KAgUCl6 [P-31c] by r²SCAN+U -> absolute local spin moment on U including SOC 1.78 μB, net spin magnetic moment including spin–orbit interaction 1.90 μB per formula unit
La6Zn5Al [Cmmm] by DFT (r2SCAN) -> La 5d orbital occupancy per atom 2.6, lanthanum 5d band centre (filled states only, Fermi level at zero) -1.61 eV, La 4f orbital occupancy per atom 0.2, lanthanum 4f band centre (filled states only, Fermi level at zero) -0.95 eV, Zn 3d orbital occupancy per atom 9.9, zinc 3d band centre (filled states only, Fermi level at zero) -7.19 eV